First-principles data

crystal, space group, case, functional, remark, result
BiAsTe₃, P2₁/m, -, r²SCAN, -, directionally averaged hole effective mass (harmonic mean) 0.460 m_0
CaBi2S4, R-3m, -, PET-MAD-S 1.6+D3(BJ) (machine-learned potential), -, V/N 25 A^3/atom
Tl₃Pu, Pm-3m, -, PBEsol, -, density of states N(E) averaged over approximately EF ± 0.4 eV 1.774 states/eV per atom; maximum spin magnetic moment on a single atom 5.366 μB
Cu₂AlYO₂Se₂, P4mm, -, HSE06, doubtful, calculated Eg 0.4 eV
Ga₂Ti₆C, Fm-3m, -, BEEF-vdW, -, density of states N(E) averaged over approximately EF ± 0.2 eV 1.222 states/eV per atom; spin polarization near the Fermi level -28.30 %; maximum spin magnetic moment on a single atom 0.238 μB
SnPb₃MgTe₅, R3m, -, r²SCAN, -, ρ 7.131 g/cc; ⟨dNN⟩ 3.165 Å; lattice parameter a 4.510 Å; unit-cell edge length c 55.62 Å; mean Te-site bond distance (CN = 6) 3.199 Å
Sn₂FeZr₄Hf₂, Amm2, -, MS-PBEl, -, calculated Eg 0.0 eV
PuIn3, Pm-3m, -, MACE-MPA-0 (machine-learned potential), -, formation energy from the elements -0.3 eV/atom
xenon (Xe), Fm-3m, 2 GPa, TASK, -, directionally averaged hole effective mass (harmonic mean) 1.189 m_0
Co₂RhIr₃Ru₄, C2, -, rMS-RPBEl, -, net magnetization 0.2 μ_B/atom
perovskite yttrium chromite, -, "uniaxially strained by +1.6% along [100], zero transverse strain", r²SCAN, not the ground state, net magnetization 0.6 μ_B/atom
Pd₄Ni₂Co₆Fe₃, Cm, "Cm-ordered, unlike-pair fraction 67%", PBEsol, -, V/N 12 A^3/atom
CoCr₂Ge, F-43m, -, PBEsol, doubtful, formation energy from the elements 0.0 eV/atom
CSe2, P42/mnm, at 3 GPa, B3LYP, -, calculated smallest valence-to-conduction band gap at the same k-point 2.902 eV
RbVN2, Fd-3m, -, HSE06, without LO-TO splitting, highest optical phonon frequency at Γ 1114 cm-1
Zn₃Cr, I4/mmm, opposite spins on successive (110) layers, PBEsol, -, ρ 7.648 g/cc; ⟨dNN⟩ 2.620 Å